Ti2CuB3 (#63); r²SCAN; volumetric mass density: 5.50 g/cc; energy relative to the most stable decomposition products: 1 meV/atom; cohesive energy of the solid: 6.17 eV/atom; D(E_F): 0.22 per eV per atom
Sc2Ti3B10 (#191); r²SCAN; average volume per atom: 9 Å³/atom
Sc3ReOs2Ge2B (#38), (102) surface plane; r²SCAN; surface energy per unit area: 2.0 J m⁻²
MoCrB2 (#38); r²SCAN; maximum atomic magnetic moment μ_max: 1.49 Bohr magnetons; magnetization: 0.00 T; magnitude of the spin polarisation P at the Fermi energy: 0.00 %; energy advantage of parallel spin alignment over the best alternative arrangement: -65 meV per magnetic atom